Formula; Space group; System; Method; Formation energy [eV]
Ga2NAs; R3m; neutral O interstitial, 28-atom cell, from the pure elements; PBE; -2.55